First-principles data

hafnium zirconium aluminum nitride (HfZr2AlN4) (No. 119) by GGA-PBE (remark: doubtful: it includes the strain energy of another functional's geometry) -> formation energy per atom -1.47 eV/atom